First-principles data

## InGa4As5 (space group I-4), (100) surface, 4.6 Å film
DFT (LDA) results
electron affinity (EA): 4.3 eV

## HgCs₂O₂ (space group I4/mmm), (110)-oriented surface, film thickness 9.6 Å
DFT-PBE results
electron affinity (EA): 1.5 eV

## monoclinic HfO2 (space group P21/c), (010) surface, 10.3 Å film
DFT-HSE06 results
electron affinity (EA): 1.7 eV
experiment: HfO2 (phase not stated): electron affinity 2.5 eV

## InSc₄N₅ (space group I4/mmm), (110)-oriented surface, film thickness 9.1 Å
HSE03 results
electron affinity (EA): 2.5 eV

## alpha-CaH₂, (010)-oriented surface, film thickness 7.1 Å
SCAN results
electron affinity (EA): 1.1 eV

## zinc-blende GaN (space group F-43m), (110) surface, 7.9 Å film
PBEsol+D3(BJ) results
electron affinity (EA): 4.2 eV
experiment: GaN (P63mc): electron affinity 4.1 eV (n-type)

## GaInNSb (space group P3m1), (112̄0)-oriented surface, film thickness 5.8 Å
DFT-r2SCAN results
electron affinity (EA): 4.6 eV

## tetragonal SnO, two-dimensional structure, 4-layer stack
rev-vdW-DF2 results
electron affinity (EA): 4.0 eV
experiment: SnO (P4/nmm): electron affinity 3.8 eV (printed film about 4 nm thick, UPS)

## LaNaO₂ (space group I4₁/amd), (001)-oriented surface, film thickness 8.5 Å
DFT-PBEsol results
electron affinity (EA): 1.2 eV

## GaAlNAs (space group P3m1), (11-20) surface, 3.5 Å film
DFT (LDA) results
electron affinity (EA): 3.3 eV

## SnPbO₂ (space group P4mm), two-dimensional structure, 3-layer stack
PBE0@PBE results
remark: doubtful
electron affinity (EA): 4.7 eV

## ZnCdTe₂, (112̄0) thin film, film thickness ~9 Å, {110}-oriented with respect to the parent cubic axes, S in place of the outermost Te
DFT-PBE results
electron affinity (EA): 4.0 eV

## CrO₂, (001) thin film, ≈7-Å-thick layer
r²SCAN+rVV10 results
electron affinity (EA): 6.3 eV

## Bi₂SeS₂ (space group Pm), two-dimensional structure, 2-layer stack
PBEsol+D3(BJ) results
remark: doubtful
electron affinity (EA): 5.4 eV

## MoSeTe (space group R3m), two-dimensional structure, 1L
PBE+D3(BJ) results
remark: doubtful
electron affinity (EA): 4.1 eV

## Ga₂SeS, two-dimensional structure
DFT-HSE06 results
remark: doubtful
electron affinity (EA): 3.5 eV

## Si₂C (space group Imm2), (100)-oriented surface, film thickness 8.1 Å
DFT-PBEsol results
electron affinity (EA): 5.0 eV

## Cd₂MgS₃ (space group Imm2), (010)-oriented surface, film thickness 6.1 Å
DFT-r2SCAN results
electron affinity (EA): 3.7 eV

## SnGeSiN₄ (space group P2₁/m), (010)-oriented surface, film thickness 6.3 Å
HSE03 results
electron affinity (EA): 5.0 eV

## beta-GaAlO3 (space group C2/m), (100) surface, 17.7 Å film
DFT-PBE results
electron affinity (EA): 3.8 eV

## Ca2PbO4 (space group Pbam), (010) surface, 9.7 Å film
HSE06@PBE results
electron affinity (EA): 3.3 eV

## Ga5As2Sb3 (space group R3m), (11-20) surface, 8.5 Å film
r²SCAN+rVV10 results
electron affinity (EA): 4.0 eV

## W₂SSe₃ (space group P2₁/m), two-dimensional structure, 2-layer stack
DFT (LDA) results
electron affinity (EA): 4.2 eV

## HfZrS4, sheet
DFT-PBEsol results
electron affinity (EA): 5.3 eV

## NbTaLi₂O₆ (space group R3̄), (112̄0)-oriented surface, film thickness 7.7 Å
AM05 results
electron affinity (EA): 4.1 eV

## CdSnSSe (space group R3m), two-dimensional structure, 1L
rev-vdW-DF2 results
remark: doubtful
electron affinity (EA): 4.6 eV

## Au₂RbK (space group Fm3̄m), (110)-oriented surface, film thickness 8.7 Å
DFT-HSE06 results
electron affinity (EA): 2.7 eV

## SnHfS₄ (space group C2/m), two-dimensional structure, 2-layer stack
PBE+D3(BJ) results
electron affinity (EA): 6.2 eV

## PbCdSSe (space group R3m), (11-20) surface, 8.3 Å film
DFT-HSE06 results
electron affinity (EA): 3.3 eV

## LiGe₂N₃ (space group Cmc2₁), (110)-oriented surface, film thickness 14.3 Å
DFT-PBEsol results
electron affinity (EA): 3.2 eV

## BiSbSTe2 (space group R3m), sheet, 1 layer
PBE+D3(BJ) results
remark: doubtful
electron affinity (EA): 4.0 eV

## Sn2Se3S, sheet
DFT-HSE06 results
electron affinity (EA): 5.0 eV